Q: What does PET-MAD-S 1.6 (machine-learned potential) give for a two-dimensional structure of Bi2Sb2SeSTe4?
A: The energy of mixing from BiSbSeTe2 and BiSbSTe2 as such sheets is 1.561 meV/atom.